Calculations on *HCHO → *HCO + *H on t-WSi2(112) (tetragonal phase, Si-terminated) with r2SCAN+rVV10//rev-vdW-DF2 (remark: the same calculation in rev-vdW-DF2 missed its lab check) yield an activation barrier from the adsorbed reactant of 1.21 eV and an energy of the transition state relative to the gas-phase reactant of -0.89 eV. With G0W0@r2SCAN + r2SCAN+rVV10 relaxation energies, we obtain for Cd on the W site (Cd_{W}) in 2H-Se2W in P6_3/mmc (remark: not converged with the cell's size; not checked against measurements) a transition level above valence band (0/-1) of 0.41 eV. With ωB97X-D3(BJ), we obtain for gaseous YH(vinyl)2⁻ (doublet, anion of: hydridodivinylyttrium) a Y-H distance (center to ligand) of 2.062 Å, a Y-C distance (center to ligand) of 2.346 Å, a C-Y-C angle of 107 degrees and a C-Y-H angle of 112 degrees. Calculations on oxygen vacancy in 3:2:1 amorphous In-Ga-Zn oxide (In:Ga:Zn cation ratio) (model 2 (174 atoms/cell)) with HISS + transition-state theory with r2SCAN prefactors (remark: a learned potential made the glass; not checked against measurements; the highest saddle's energy is only estimated; corrected for the glass's own relaxation) yield an activation energy of the defect's diffusivity (charge +2, 100 to 400 °C) of 1.69 eV and a log10 of the diffusivity's Arrhenius prefactor in cm²/s (charge +2, 100 to 400 °C) of 0.3. Calculations on the etch step (*O)2SiF2 + HF(g) + H2O(g) → (*O)SiF3 + *OH + H2O(g) (HF breaking the Si-O back bond, with H2O as the proton's relay; once the site has reacted with 1 HF) on a-SiO2, surface OH number density = 4.1 per nm² (four-coordinate silicon site, initial bond distances 1.57 and 1.58 Å to fluorine, 1.59 and 1.61 Å to oxygen, 1.45 nm² cell) with HSE06-D3(BJ)//r2SCAN+rVV10 (remark: not checked against measurements; one patch of a glass that a learned potential made; one site of one small amorphous model; the surface is metastable, as it has a lower form) yield a co-adsorption energy of both molecules before reaction (negative if bound) of -1.34 eV, a reaction energy (from the separated reactants to the separated products) of -0.55 eV, a reaction energy (from the separated reactants to the adsorbed products, before desorption) of -1.04 eV and a desorption energy of the gaseous product of 0.49 eV. With PBE0-D3(BJ)/SMD//B3LYP-D4 with no outer waters, we obtain for the reaction [GaCl(OH)(H2O)4]⁺ (octahedral, singlet) → [GaCl(OH)(H2O)3]⁺ (trigonal bipyramidal, singlet) in water (water in the balanced reaction taken as liquid) (remark: not checked against measurements) a standard Gibbs energy change at 25 °C of -4.9 kJ/mol. Calculations on interstitial O (O_{i}) in Ag in Fm-3m with r2SCAN + defect scattering theory yield a residual resistivity in the dilute limit of 6.19 μΩ cm per at.%. Calculations on In on the Ga site (In_{Ga}) in alpha-Ga2O3 in R-3c (charge state q = 0) with r2SCAN yield a distance from In to O (the 3 nearest O) of 2.06 Å, a stretching force constant between In and O (the 3 nearest O) of 10.7 eV/Å², a distance from In to O (the 4th to 6th nearest O) of 2.21 Å and a stretching force constant between In and O (the 4th to 6th nearest O) of 4.3 eV/Å².